According to ωB97X-D3(BJ), gaseous Ta(GeH3)Cl4⁻ (doublet, anion of: tetrachloro(germyl)tantalum) has a maximum bond angle θ(Cl-Ta-Ge) of 111 °.